First-principles data

We ran r2SCAN on CaGa3LaO7 in Cmm2, #35 and found that its electronic permittivity by r2SCAN is 3.46.
We ran r2SCAN on a dilute Cu dopant in N8Zr7 in P-1, #2 and found that its heat of solution of Cu is 1.41 eV, its heat of solution of Cu at saturation is 1.41 eV, its change of volume by one atom of Cu is 1.2 Å³ and its excess of the heat at saturation over that from the element is 0.00 eV.